We ran DFT-r2SCAN on ZnSe (F-43m) with P on 1.56% of the Se sites (3.4×10²⁰ cm⁻³) (periodic array of neutral dopants, at the undoped r2SCAN lattice, site symmetry -43m) (remark: not checked against measurements) and found that its mean nearest-neighbor distance of P is 2.304 Å, its displacement of P from the lattice site is 0.00 Å and its mean nearest-neighbor distance of the replaced atom in the undoped host is 2.454 Å.